DFT results

TASK on r²SCAN geometries run on Si-doped In2O3 (Ia-3, 9.5×10²⁰ cm⁻³, 3.12% of In sites substituted), periodic supercell, dopant charge state q = 0, site next to 6 O, undoped r2SCAN cell parameters, site point group -3, SOC not included (remark: not checked against measurements; another form is close in energy, and other methods may prefer it) finished: doping-induced shift of the lowest sublevel of the split valence band edge = -0.304 eV, spectral weight of the lowest sublevel of the split valence band edge = 8 %, ΔE on doping of the 2nd-lowest split VBM level = 0.034 eV, spectral weight in the next-to-lowest level arising from valence band edge splitting = 82 %